r2SCAN+rVV10 predicts that an isolated W adatom at a close-packed step edge of Pt(100) (remark: this method missed its lab check on barriers; the adatom is metastable, as it's lower once it enters or rearranges the surface; the program warned about an electronic state) has an activation energy for step descent via the exchange mechanism, starting at the upper edge of 0.166 eV.